DFT results

B3LYP-D4/C-PCM gives the sixth transition state in the aqueous cleavage of the Ge-O bond of Ge(OH)2F-OSiH3 (a cluster model of SiGe's oxide) by HF with H3O⁺ (3 further explicit waters, etchant at 1 mol/L, its parts already together, associative path; at this point: Ge-O breaks) a distance between the central Ge and the leaving O of 2.871 Å and a magnitude of the imaginary vibrational frequency of 60 1/cm.

B3LYP-D4/C-PCM gives the intermediate in the aqueous cleavage of the Ge-O bond of GeH2(SiH3)-OH (a cluster model of SiGe) by H3PO4 (3 further explicit waters, etchant at 1 mol/L, associative path; at this point: adduct) a distance between the central Ge and the leaving O of 2.483 Å.

B3LYP-D4/C-PCM gives the intermediate in the aqueous cleavage of the Ge-O bond of Ge(OH)3-OGe(OH)3 (a cluster model of GeO2) by water (helped by NH3) (3 further explicit waters, etchant at 1 mol/L, associative path; at this point: adduct) a distance between the central Ge and the leaving O of 1.911 Å.

B3LYP-D4/C-PCM gives the first intermediate in the aqueous cleavage of the Ge-O bond of Ge(OH)3-OH by F⁻ (3 further explicit waters, etchant at 1 mol/L, associative path; at this point: adduct) a distance between the central Ge and the leaving O of 1.859 Å, a germanium–fluorine distance in the new bond of 1.903 Å and an angle between the newly formed bond and the leaving-group bond of 177 deg.